1. In4SnO8 [C2/m]: GGA-PBEsol (remark: doubtful) static εr 11.3